Calculated properties

Formula	Functional	Remark	E_GB [J/m^2]
the Σ17 (223)[1-10] symmetric tilt grain boundary in fluorite CoSi2	RPBE	not checked against measurements; may include another fault beside the boundary; a lower structure may exist; may depend on the cell's size; the boundary is a wide layer	1.059